First-principles data

AlLa2Rh2 in C2/c / GGA-PBEsol / formation energy from the elements -0.8 eV atom⁻¹
Co2CuGa4 in R-3m / r²SCAN / formation energy from the elements -0.1 eV atom⁻¹